[r2SCAN] BaAg₅Al₇ (#44): resistivity times mean free path along worst axis = 22.1 ×10⁻¹⁶ Ω m²
[r2SCAN] HfNb2C3 (P-3m1): bulk modulus = 289 GPa
[r2SCAN+rVV10] C₅H₆S₄ (#15): mean Bader charge (C) = -0.19 e, mean Bader charge (H) = 0.06 e, mean Bader charge (S) = 0.15 e
[r2SCAN] Li₄Sm₃Ge₄ (#71): unscreened plasma energy of free electrons = 2.77 eV, least unscreened plasma energy over polarisations = 2.21 eV, lowest plasmon = 14.48 eV, sunlight absorbed by an opaque piece = 54 %, daylight through a 10 nm film = 29 %, width of hyperbolic range = 0.00 eV
[r2SCAN] La₃Co₇Al₂ (#166): states at the Fermi level per eV per atom of its element (La 5d) = 0.37, states at the Fermi level per eV per atom of its element (La 4f) = 0.060, states at the Fermi level per eV per atom of its element (Co 3d) = 0.54, states at the Fermi level per eV per atom of its element (Al 3p) = 0.25
[r2SCAN] Cr₂Co₅Ir (#38): plasma frequency = 3.55 eV, rms Fermi velocity = 3.20 ×10⁵ m/s, resistivity times mean free path = 14.1 ×10⁻¹⁶ Ω m², lowest plasma frequency = 3.32 eV, highest plasma frequency = 3.88 eV, resistivity times mean free path along best axis = 12.4 ×10⁻¹⁶ Ω m²
[r2SCAN+U] Mn2O(PO4) (P-1): field gradient Vzz (P) = 1.50 ×10²¹ V/m², field gradient's asymmetry (P) = 0.48
[r2SCAN] La2Ga3Ge2 (C2/m): volume = 23.0 Å³/atom
[r2SCAN] Ti4MoN4 (I4/m): permittivity at 633 nm (ε1) = -0.18, permittivity at 633 nm (ε2) = 27
[r2SCAN] Y4Ir3Au (P4/mmm): width of hyperbolic range = 0.00 eV, mean interband ε2 from 800 to 2500 nm = 33
[r2SCAN] Sr₂AgZn₃Sn₄ (#115): absorption of a small sphere in water (400 to 700 nm) = 13 μm²/μm³, absorption of a small sphere in water (700 to 1350 nm) = 6.0 μm²/μm³
[r2SCAN] Cu₃V(PO₄)₄ (#6): volume = 11.1 Å³/atom
[r2SCAN+rVV10] 1T-MnSe₂ (#164): formation energy = -0.69 eV/atom; vs measured: MnSe2 (Pa-3): formation enthalpy = -40 kcal/mol
[r2SCAN] YNiRh (#74): bulk modulus = 148 GPa
[r2SCAN] LaAu₂Zn₃ (#191): nearest neighbours (Au–Zn) = 2.72 Å, nearest neighbours (La–Au) = 3.16 Å
[r2SCAN+U+rVV10 shifted to the HSE06 gap] AgFeCl₃ (#12): onset of direct absorption at 1 per μm = 3.78 eV, calculated onset above band gap = 0.30 eV, onset of direct absorption at 10 per μm = 4.11 eV, direct absorption at 589 nm = 0.00 per μm, efficiency of an ideal solar cell 0.5 μm thick by direct absorption = 0.7 %
[HSE06] Mg₃₀ZnCrO₃₂ (#123): sizes of the largest moments within atomic spheres (Cr) = 3.17 μB
[r2SCAN+rVV10] CaYAgTe₃ (#11): mean electron effective mass = 0.37 m_e
[r2SCAN+U] K₂CaPu₃O₁₂ (#2): quadrupole coupling size (Ca) = 0.851 MHz, highest NQR line (Ca) = 0.178 MHz
[r2SCAN+U] Ba₄Y₂Cu₅PdO₁₄ (#47): site moments (Pd) = 0.39 μB
[r2SCAN] GaSn4 (C2/m): width of hyperbolic range = 0.00 eV, mean interband ε2 from 800 to 2500 nm = 104
[r2SCAN+rVV10] La₂Sc₂Bi₂P (#139): reflectance (450 nm) = 36 %, reflectance (550 nm) = 37 %, reflectance (633 nm) = 36 %, reflectance (650 nm) = 36 %
[r2SCAN] SrLa₂Ni (#12): mean Bader charge (Sr) = 0.39 e, mean Bader charge (La) = 0.59 e, mean Bader charge (Ni) = -1.57 e
[r2SCAN+rVV10] CsAmCl₃ (#127): site moments (Am) = 6.50 μB